Simulation summary

Q: What does AM05 give for the magnesium zinc oxide MgZn4O5 (space group No. 8)?
A: The direction-averaged hole mass m_h (harmonic mean) is 0.562 m0.

Task: estimate the rev-vdW-DF2 result for SrGeF2I2 (space group No. 166).
Answer: direction-averaged hole mass m_h (harmonic mean) 0.669 m0

Task: estimate the SCAN result for Hf2IrAgSn2 intermetallic (space group No. 160) (+1.6% [1-100] uniaxial strain).
Answer: direction-averaged hole mass m_h (harmonic mean) 0.377 m0

Q: What does DFT (PBEsol) give for the barium titanium tin oxide Ba3Ti2SnO9 (space group No. 123) (at a pressure of 12 GPa) (remark: doubtful)?
A: The direction-averaged hole mass m_h (harmonic mean) is 1.313 m0.

Q: What does rev-vdW-DF2 give for B6N5As (space group R32) (at 4.5 GPa)?
A: The direction-averaged hole mass m_h (harmonic mean) is 0.484 m0.

Task: estimate the PBEsol+D3(BJ) result for nitratine (NaNO3) (space group R-3c) (remark: doubtful).
Answer: direction-averaged hole mass m_h (harmonic mean) 6.746 m0

Task: estimate the optB88-vdW result for the indium aluminum nitride In4AlN5 (space group No. 166) (remark: doubtful).
Answer: direction-averaged hole mass m_h (harmonic mean) 0.661 m0

Q: What does DFT (PBE) give for HfZrGe2O8 (space group No. 82) ((001) plane strained biaxially by -4.5%)?
A: The direction-averaged hole mass m_h (harmonic mean) is 1.570 m0 and the average in-plane normal stress (+ tensile, − compressive) is -22.43 GPa.

Q: What does PBE+D3(BJ) give for In4Ga4S3Se5 (space group No. 156)?
A: The direction-averaged hole mass m_h (harmonic mean) is 0.232 m0.

Task: estimate the DFT (PBEsol) result for the indium gallium aluminum arsenide In2Ga2Al3As7 (space group No. 119) (at the lattice parameters of In2Ga2Al3P7).
Answer: direction-averaged hole mass m_h (harmonic mean) 0.182 m0

Q: What does PBE+D3(BJ) give for AgGaCl4 (space group C2/m) (remark: doubtful)?
A: The direction-averaged hole mass m_h (harmonic mean) is 1.527 m0.

Task: estimate the DFT (PBE) result for ScPb2BiO6 (space group Imm2).
Answer: direction-averaged hole mass m_h (harmonic mean) 0.952 m0

Task: estimate the DFT (PBEsol) result for PbHgSSe (space group No. 186).
Answer: direction-averaged hole mass m_h (harmonic mean) 1.542 m0

Q: What does r2SCAN+rVV10 give for Ga5Al3Se8 (space group P3m1) (+2% biaxial strain in the (0001) plane)?
A: The direction-averaged hole mass m_h (harmonic mean) is 0.370 m0.

Q: What does DFT (PBEsol) give for the scandium gallium aluminum nitride Sc3Ga2AlN6 (space group No. 8) ((100) plane strained biaxially by +1.6%)?
A: The direction-averaged hole mass m_h (harmonic mean) is 0.795 m0.

Task: estimate the DFT-LDA result for Ga5AlP3As3 (space group No. 8) (+2% [100] uniaxial strain).
Answer: direction-averaged hole mass m_h (harmonic mean) 0.142 m0

Task: estimate the DFT (PBEsol) result for the rubidium lithium tantalum oxide RbLiTa2O6 (space group No. 123) (remark: doubtful).
Answer: direction-averaged hole mass m_h (harmonic mean) 1.765 m0

Task: estimate the DFT (PBE) result for TiSiC2 (space group No. 186).
Answer: direction-averaged hole mass m_h (harmonic mean) 0.691 m0

Q: What does r2SCAN meta-GGA give for a two-dimensional (2D) nanosheet of silver niobium chloride AgNbCl6 (at the lattice parameters of NaNbCl6) (remark: doubtful)?
A: The direction-averaged hole mass m_h (harmonic mean) is 2.655 m0.

Q: What does DFT (PBE) give for the potassium lanthanum tin oxide KLaSn2O6 (space group No. 38) ((010) plane strained biaxially by +2%) (remark: doubtful)?
A: The direction-averaged hole mass m_h (harmonic mean) is 1.786 m0 and the ΔE vs. the undeformed cell is 7.813 meV atom⁻¹.

Q: What does r2SCAN+D3(BJ) give for the indium gallium selenide In3GaSe4 (space group No. 156) (-0.5% [0001] uniaxial strain)?
A: The direction-averaged hole mass m_h (harmonic mean) is 0.202 m0.

Task: estimate the r2SCAN+SOC result for Pb2SnTiO6 (space group Fm-3m) (-2.25% biaxial strain in the (001) plane).
Answer: direction-averaged hole mass m_h (harmonic mean) 0.485 m0, ΔE vs. the undeformed cell 14.28 meV atom⁻¹ and average in-plane normal stress (+ tensile, − compressive) -8.268 GPa

Q: What does DFT (PBEsol) give for HfGe3O8 (space group No. 111)?
A: The direction-averaged hole mass m_h (harmonic mean) is 1.537 m0.

Task: estimate the r2SCAN meta-GGA result for a two-dimensional (2D) nanosheet of YTeI.
Answer: direction-averaged hole mass m_h (harmonic mean) 0.646 m0 and average in-plane Young's modulus Y_2D 30.71 N/m

Q: What does DFT (PBE) give for InAl2P3 (space group P3m1)?
A: The direction-averaged hole mass m_h (harmonic mean) is 0.297 m0.

Task: estimate the r2SCAN meta-GGA result for strontium aluminum niobate (Sr2AlNbO6) (space group No. 123) (-0.75% [100] uniaxial strain) (remark: doubtful).
Answer: direction-averaged hole mass m_h (harmonic mean) 1.359 m0

Task: estimate the WC result for the indium gallium yttrium nitride InGa4YN6 (space group No. 156).
Answer: direction-averaged hole mass m_h (harmonic mean) 0.581 m0

Task: estimate the rev-vdW-DF2 result for GeSi5N8 (space group I-4) (remark: doubtful).
Answer: direction-averaged hole mass m_h (harmonic mean) 1.417 m0

Task: estimate the DFT (PBE) result for sodium aluminium hydride (NaAlH4) (space group No. 119).
Answer: direction-averaged hole mass m_h (harmonic mean) 0.967 m0

Task: estimate the LAK result for Ge3Si3N8 (space group P-6) (-1% biaxial strain in the (0001) plane) (remark: doubtful).
Answer: direction-averaged hole mass m_h (harmonic mean) 1.500 m0

Task: estimate the mBJ result for Mg2SSe (space group R-3m) (+2.4% biaxial strain in the (11-20) plane, other dimensions held).
Answer: direction-averaged hole mass m_h (harmonic mean) 0.515 m0

Q: What does DFT (PBEsol) give for the strontium lead titanium oxide SrPbTi2O6 (space group No. 123) (at the lattice parameters of SrPbSn2O6) (remark: doubtful)?
A: The direction-averaged hole mass m_h (harmonic mean) is 1.621 m0.